Calculated properties

We ran r2SCAN+rVV10 on rescaled r2SCAN geometries on a P interstitial in Mo (space group Im-3m, No. 229) (under 1 bar of P2, if no compound forms) (remark: not checked against measurements) and found that its common logarithm of the equilibrium P-to-host atom ratio in solid solution at 100 °C is -43.7, its common logarithm of the equilibrium P-to-host atom ratio in solid solution at 400 °C is -26.3 and its common logarithm of the equilibrium P-to-host atom ratio in solid solution at 800 °C is -18.2.